{"compound": "Ti4Mn", "space_group": "I4/m, tetragonal", "method": "r2SCAN meta-GGA", "computed bandgap [eV]": 0.00}
{"compound": "ScIn2S4", "space_group": "Imma, orthorhombic", "method": "HISS", "computed bandgap [eV]": 0.00}
{"compound": "Ag2HgSnS3Se", "space_group": "Cm", "system": "-1% uniaxial strain along [010]", "method": "HSE06 hybrid DFT", "computed bandgap [eV]": 0.87}
{"compound": "Sr2ScO3Cl", "space_group": "P4/nmm, tetragonal", "system": "-3% uniaxial strain along [110]", "method": "r²SCANh", "computed bandgap [eV]": 5.33}
{"compound": "KNaAg2Se2", "space_group": "P-3m1", "method": "HSE06 hybrid DFT", "computed bandgap [eV]": 0.91}
{"compound": "ZrTaV10", "space_group": "C2/m, monoclinic", "method": "HSE06 hybrid DFT", "computed bandgap [eV]": 0.00}
{"compound": "FeNi2Ge", "space_group": "Fm-3m, cubic", "method": "HSE06 hybrid DFT", "computed bandgap [eV]": 0.00}
{"compound": "Cd2Zn3Se4Te", "space_group": "R3m", "system": "on the lattice of Mg2Zn3Se4Te", "method": "r²SCANh", "computed bandgap [eV]": 0.92}
{"compound": "carborundum", "space_group": "P42/mnm, tetragonal", "method": "HSE06 hybrid DFT", "computed bandgap [eV]": 2.97, "observed": "SiC (α (hexagonal), P63mc): band gap 3.0 eV"}
{"compound": "Ga2Al4InP7", "space_group": "Cm", "method": "HSE06 hybrid DFT", "computed bandgap [eV]": 2.03}
{"compound": "AlGe2Sb", "space_group": "I-42d, tetragonal", "system": "on the lattice of GaGe2Sb", "method": "evGW0@PBEsol", "computed bandgap [eV]": 0.70}
{"compound": "bismuth thioiodide", "space_group": "P3m1, trigonal", "method": "rVV10", "computed bandgap [eV]": 1.66, "observed": "BiSI (Pnma): optical gap 1.64 eV (optical absorption)"}
{"compound": "RbAg2YCl6", "space_group": "R-3, rhombohedral", "method": "TM", "computed bandgap [eV]": 3.29}
{"compound": "TaTi3Si2Ge2", "space_group": "Pm, monoclinic", "method": "DFT-LDA", "computed bandgap [eV]": 0.00}
{"compound": "trigonal silver fulminate (AgNCO)", "space_group": "R-3", "method": "PBE0", "computed bandgap [eV]": 4.98}
{"compound": "Ga2TeS4", "space_group": "C2/m, monoclinic", "method": "HSE06+D3(BJ)", "computed bandgap [eV]": 2.09}
{"compound": "Mg2Zn3O5", "space_group": "R3m", "method": "PBE0", "computed bandgap [eV]": 3.78, "observed": "Zn0.6Mg0.4O (alloy, wurtzite, P63mc): optical gap 4.35 eV (film, 298 K, approximate, excitonic absorption edge, barrier layers, optical transmittance)"}
{"compound": "Cs2SbOCl5", "space_group": "I4mm, tetragonal", "method": "r2SCAN meta-GGA", "computed bandgap [eV]": 1.80}
{"compound": "LiBaSb", "space_group": "P4/nmm, tetragonal", "method": "LMBJ", "computed bandgap [eV]": 0.75}
{"compound": "KSmSe2", "space_group": "R-3m, rhombohedral", "system": "at 1.5 GPa", "method": "HSE06 hybrid DFT", "computed bandgap [eV]": 0.00}
{"compound": "Lu2AsBi", "space_group": "R-3m, rhombohedral", "system": "+1.2% biaxial strain in the (0001) plane", "method": "OFR2", "computed bandgap [eV]": 0.00}
{"compound": "CrMn2Ni", "space_group": "P4/mmm, tetragonal", "system": "+1.5% uniaxial strain along [100], other dimensions held", "method": "DFT-LDA", "remark": "doubtful", "computed bandgap [eV]": 0.00}
{"compound": "LiFeCl6", "space_group": "P-1, triclinic", "method": "r2SCAN meta-GGA", "computed bandgap [eV]": 0.51}
{"compound": "BaRhGa", "space_group": "P4/nmm", "method": "LDA+U", "computed bandgap [eV]": 0.00}